Computed values

Formula  Symmetry  Functional  ρ × λ (worst axis) [×10⁻¹⁶ Ω m²]
VMo2  I4/mmm  r2SCAN meta-GGA  8.49
tetragonal ScRhPd2  No. 123  r2SCAN meta-GGA  9.06
tetragonal MgPdAu2  No. 123  r2SCAN meta-GGA  27.8
orthorhombic Mg6Pd3Ga  No. 36  r2SCAN meta-GGA  20.4
hexagonal HfNiP  No. 194  r2SCAN meta-GGA  13.1
rhombohedral Y2CoIr3  No. 166  r2SCAN meta-GGA  24.5
orthorhombic Hf2ZrIr2In3  No. 38  r2SCAN meta-GGA  53.6
rhombohedral MgTlP  No. 166  r2SCAN+rVV10  272
monoclinic AgZn3Al  No. 8  r2SCAN meta-GGA  12.3
orthorhombic Ti4Mo3Rh  No. 47  r2SCAN meta-GGA  10.1
orthorhombic ordered SrSn1.5Ge0.5  No. 25  r2SCAN meta-GGA  24.4
rhombohedral Y4Cu3Ga  No. 166  r2SCAN meta-GGA  17.7
rhombohedral Pd3In2Se2  No. 166  r2SCAN meta-GGA  26.7
monoclinic Ti4Cu3Ga2  No. 12  r2SCAN meta-GGA  48.8
tetragonal Fe2NiAuN  No. 123  r2SCAN meta-GGA  33.2
RhIrPt6  P4/mmm  r2SCAN meta-GGA  5.10